We ran PBEsol on Si: the Si(001) surface with 1 B, 1 Cl and 4 H added, structure 9fb676 and found that its energy from the start is -3.40 eV.